Simulation summary

transition-state theory on optB88-vdW//r²SCAN+rVV10 gives Si2Cl6 adsorbed on a full inhibitor layer of butanethiol (bound by BuSH → C4H9S* + ½ H2; 5.6 per nm²), less one molecule per cell, on bare TiN(100) surface (1.78 nm² cell) (remark: not checked against measurements; the reference layer relaxed to a lower form; with estimated vibrations) a log10 of the rate coefficient for molecular desorption in s⁻¹ at 250 °C of 12.2.